DFT-LDA predicts that the (110) tetragonal ZnPd4Pt4 surface in I4/mmm (17.4 Å thick film) (remark: doubtful: it includes the strain energy of another functional's geometry) has a γ_surf of 2.3 J/m2. GGA-PBEsol gives the (110) cubic ZnMoZrHf surface in F-43m (7.0 Å thick film) a γ_surf of 2.0 J/m2. AM05 predicts that NaAg2Cl3 in I4/mmm has a direction-averaged hole mass m_h (harmonic mean) of 0.770 m_0. HSE gives a neutral vacant Pd site (12-fold site) in tetragonal Pd5La2Si2 in P4/mmm (relative to the pure elements, supercell of 36 atoms) (remark: doubtful: it includes the strain energy of another functional's geometry) a defect formation enthalpy ΔH_f of 1.9 eV. HSE predicts that tetragonal Ni2RhPdAsP in P4mm has an electronic density of states near the Fermi level (within about 0.4 eV) of 0.320 states/eV per atom and a ΔH_mix relative to Rh2Ni2AsP (P4mm) and Pd2Ni2AsP (P4mm) of 7.183 meV atom⁻¹. GGA-PBEsol predicts that the (010) monoclinic MnKF4 surface in P21/c (11.5 Å thick film) has a γ_surf of 0.3 J/m2. r²SCAN predicts that a substitutional As impurity at the O site (site 2 of 3) in Ruddlesden–Popper Ti2Sr3O7 in I4/mmm (substitution level 1/14) has a unit cell dimension a of 3.893 angstrom, a length of lattice vector c of 24.74 angstrom, an average distance from the dopant site to its nearest neighbor of 3.111 angstrom and a change in cell volume per atom of 20.46 %. r²SCAN predicts that the (100) tetragonal MoVTa surface in P4/nmm (6.2 Å thick film) has an average nearest-neighbor distance ⟨d_NN⟩ of 2.511 angstrom, a geometric slab thickness excluding atomic radii of 4.522 angstrom and a shortest interatomic distance of 2.323 angstrom. GAM gives a substitutional O impurity at the Ge site (next to 3 Ge and 1 Sn) in trigonal Sn5Ge3Si4 in P3m1 (substitution level 1/9) a substitution energy E_sub of -0.1 eV. HSE predicts that orthorhombic AuV5 in Cmmm has an electronic density of states near the Fermi level (within about 0.2 eV) of 0.598 states/eV per atom. r²SCAN gives triclinic Hg9Cd3Mg3P2Te13 in P1 (far configuration) a calculated widest DOS gap near the Fermi level E_F of 0.285 eV and a calculated energy of the lowest unoccupied state relative to the highest occupied state of 0.000 eV. HSE gives a (001) film of AuCuIn (about 14 Å thick (on the ordered crystal's own axes), with Sn for the outermost In) a calculated E_gap of 0.0 eV. GGA-PBEsol gives hexagonal AgTaS2 in P63/mmc an E_form of -0.8 eV per atom. r²SCAN gives orthorhombic GaAlMgGeN4 in Ima2 a median energy of optical excitations of 8.103 eV and a ΔH_mix relative to MgGa2GeN4 (Amm2) and MgAl2GeN4 (Amm2) of 0.164 meV atom⁻¹. GGA-PBEsol gives the (100) tetragonal Sn4PbS5 surface in I4 (4.6 Å thick film) a conduction band minimum below the vacuum level of 4.2 eV. PET-OMat-S (machine-learned potential) predicts that orthorhombic Tl3Ta5 in Cmmm has a Debye temperature Θ_D from the average sound velocity of 221.4 K. GGA-PBEsol predicts that the (001) monoclinic Ni7Co2Fe3 surface in C2 (12.1 Å thick film) has a work function φ of 5.2 eV. HISS+SOC predicts that the (11-20) rhombohedral HgAsP surface in R3m (7.0 Å thick film) has a calculated E_gap of 0.5 eV. r²SCAN gives a substitutional Al impurity at the Cd site (site 2 of 2) in tetragonal ordered Cd0.75Hg0.25Te in I-42m (substitution level 1/15) a calculated widest DOS gap near the Fermi level E_F of 0.717 eV and a calculated energy of the lowest unoccupied state relative to the highest occupied state of 0.000 eV. When Cd0.75Hg0.25Te (alloy, F-43m) is measured, the optical gap is 1.03 eV (film, electrodeposited, annealed at 300 C, optical absorption). MACE-MPA-0 (machine-learned potential) gives rhombohedral Al4Ni2IrRu in R-3m a c44 of 62.87 GPa, a VRH Poisson's ratio of 0.337, a longitudinal sound speed in the polycrystalline material of 5.950 km s⁻¹, a S-wave velocity of the polycrystalline material of 2.949 km s⁻¹ and a Debye temperature Θ_D from the average sound velocity of 419.7 K. HISS predicts that the (100) surface of Be2Y2SiO7 in P-421m (7.3 Å film) (remark: doubtful: it includes the strain energy of another functional's geometry) has a γ_surf of 1.4 J/m2. GGA-PBEsol gives a slab cut parallel to the (010) plane of IrBa3O6 (~12 Å thick, indexed on the ordered crystal's axes, outermost O replaced by Se) an electronic density of states near the Fermi level (within about 0.2 eV) of 0.378 states/eV per atom, a spin polarization ratio near the Fermi energy of -90.77 % and a largest local spin magnetic moment μ_spin of 1.080 μ_B. PBEsol+DMFT gives the (10-10) hexagonal Zn3Ir2Ti3 surface in P-62m (6.0 Å thick film) a maximum dynamically screened moment of a d shell in the paramagnetic state of 0.287 μ_B, a highest instantaneous on-site magnetic moment of the d electrons of 1.662 μ_B and a mass enhancement factor of 1.203. HSE gives a slab cut parallel to the (0001) plane of Co (≈15 Å thick, Co → Fe substitution at the outermost Co sites) a calculated E_gap of 0.0 eV. r²SCAN predicts that the (11-20) surface of Be2Hf in P6/mmm (15.1 Å film) has a γ_surf of 2.7 J/m2. HSE12s predicts that a neutral Pd-on-Fe antisite in FePd7 in Fm-3m (32-atom cell) has an electronic density of states near the Fermi level (within about 0.4 eV) of 0.471 states/eV per atom, a spin polarization ratio near the Fermi energy of -71.22 %, a net spin magnetization integrated over the cell of 22.53 μ_B and a largest local spin magnetic moment μ_spin of 4.013 μ_B. HSE predicts that orthorhombic Ga3CuAsPTe2 in I212121 has a mass density of 5.388 g/cc, an average nearest-neighbor distance ⟨d_NN⟩ of 2.470 angstrom, a unit cell dimension a of 5.759 angstrom, a unit cell dimension b of 5.761 angstrom, a length of lattice vector c of 23.55 angstrom and an average distance d_avg from As to the 4 nearest atoms of 2.481 angstrom. r²SCAN+rVV10 predicts that a substitutional Cl impurity at the O site (5-fold site) in trigonal CrLiRbO4 in P31c (substitution level 1/24) has a net spin magnetization integrated over the cell of 1 μ_B and a largest local spin magnetic moment μ_spin of 0.803 μ_B. GGA-PBEsol gives a substitutional Ga impurity at the Zn site (site 2 of 2) in monoclinic ZnCdMgO3 in P2/m (25% Ga doping) a calculated widest DOS gap near the Fermi level E_F of 0.361 eV and a calculated energy of the lowest unoccupied state relative to the highest occupied state of 0.000 eV. PET-OMat-S (machine-learned potential) predicts that the (110) surface of Co5GeSi4 in P4/m (9.1 Å film) has a γ_surf of 1.3 J/m2. r²SCAN gives a neutral vacant Sn site (site 4 of 5) in trigonal ordered Sn0.3125Ge0.625Si0.0625 in P3m1 (periodic cell with 48 atoms) a calculated energy of the lowest unoccupied state relative to the highest occupied state of 0.000 eV. r²SCAN predicts that Cl substituting for Se in NaAg3TiSe4 in P-43m (1 in 16) has a unit cell dimension a of 6.260 angstrom, an average bond length at the dopant site (5 nearest neighbors) of 2.876 angstrom and a change in cell volume per atom of 0.969 %.